According to GFN1-xTB (tight binding), SnPbSi6C4Ge4 [Amm2] has an average volume per atom of 17.1 Å3/atom.
At the GGA-PBEsol level, FeCuPt3Pd4 [Fmm2] shows an average volume per atom of 14.1 Å3/atom.
At the GGA-PBEsol level, Mg4Pd6SnPb [C2/m] shows an average volume per atom of 16.5 Å3/atom.
According to PET-MAD-S 1.6 (machine-learned potential), Rb2AgCl7 [C2/m] has an average volume per atom of 30.7 Å3/atom.